We ran GFN1-xTB (tight binding) on monoclinic ordered GaSb0.25P0.25As0.5 in Pm (superlattice, 1/1 stacking) and found that its shear modulus (Hill average) is 28.54 GPa and its Young's modulus (Hill average) is 73.81 GPa.
We ran PET-MAD-S 1.6+D3(BJ) (machine-learned potential) on CdHgZn2S4 in P3m1 (1 + 1 superlattice) and found that its shear modulus (Hill average) is 20.25 GPa, its Young's modulus (Hill average) is 55.14 GPa, its elastic constant C11 is 89.96 GPa, its elastic constant C12 is 51.08 GPa, its elastic constant C13 is 48.55 GPa and its elastic constant C33 is 125.0 GPa.
When tetragonal Cu4PtNiCo2 in P4mm (superlattice, 1/1 stacking) is calculated with EAM (force field), the shear modulus (Hill average) is 54.84 GPa, the Young's modulus (Hill average) is 145.2 GPa, the elastic constant C11 is 224.3 GPa, the elastic constant C12 is 67.36 GPa, the elastic constant C13 is 119.2 GPa and the elastic constant C33 is 174.7 GPa.
We ran PET-MAD-S 1.6 (machine-learned potential) on monoclinic Mg6SSe5 in Cm and found that its shear modulus (Hill average) is 17.57 GPa, its Young's modulus (Hill average) is 47.08 GPa, its highest zone-centre vibration of the computed cell is 350.9 cm⁻¹, its Poisson's ratio (Hill average) is 0.340, its longitudinal speed of sound in a polycrystal is 4.846 km/s and its transverse speed of sound in a polycrystal is 2.389 km/s.
When orthorhombic Ti2NbVSi3Pd in Pmm2 (superlattice, 1/1 stacking) is calculated with PET-OMAD-S (machine-learned potential) (remark: doubtful: it relaxed to a cell whose proportions differ from the given one's by over 8%), the shear modulus (Hill average) is 58.89 GPa, the Young's modulus (Hill average) is 157.8 GPa, the highest zone-centre vibration of the computed cell is 385.6 cm⁻¹, the Poisson's ratio (Hill average) is 0.339, the longitudinal speed of sound in a polycrystal is 6.188 km/s and the transverse speed of sound in a polycrystal is 3.052 km/s.
We ran Stillinger-Weber (force field) on orthorhombic ZnCd2Se2Te in Imm2 and found that its shear modulus (Hill average) is 27.57 GPa, its Young's modulus (Hill average) is 70.81 GPa, its highest zone-centre vibration of the computed cell is 301.4 cm⁻¹, its Poisson's ratio (Hill average) is 0.284, its longitudinal speed of sound in a polycrystal is 4.002 km/s and its transverse speed of sound in a polycrystal is 2.197 km/s.
We ran PET-MAD-S 1.6 (machine-learned potential) on Sc2TaVAl2As2 in Pm (1 + 1 superlattice) and found that its shear modulus (Hill average) is 59.94 GPa, its Young's modulus (Hill average) is 153.5 GPa and its highest zone-centre vibration of the computed cell is 411.0 cm⁻¹.
When orthorhombic ordered In0.5Ga0.5P0.5As0.5 in Pmm2 (superlattice, 1/1 stacking) is calculated with BLYP, the shear modulus (Hill average) is 32.57 GPa, the Young's modulus (Hill average) is 80.03 GPa, the Poisson's ratio (Hill average) is 0.229, the Vickers hardness (empirical estimate) is 4.918 GPa, the longitudinal speed of sound in a polycrystal is 4.518 km/s and the transverse speed of sound in a polycrystal is 2.680 km/s.